{"compound": "ZrO2 (zirconium dioxide)", "space_group": "P4_2/nmc", "system": "Ni_Zr center", "method": "DFT-HSE06", "nearest-neighbour distance d_NN of Ni (neighbour: O), charge +6 [angstrom]": 1.80, "off-center distance of the Ni dopant, charge state +6 [angstrom]": 0.58, "nearest-neighbour distance d_NN of Ni (neighbour: O), charge +4 [angstrom]": 1.79, "off-center distance of the Ni dopant, charge state +4 [angstrom]": 0.44, "nearest-neighbour distance d_NN of Ni (neighbour: O), charge +3 [angstrom]": 1.81, "off-center distance of the Ni dopant, charge state +3 [angstrom]": 0.41}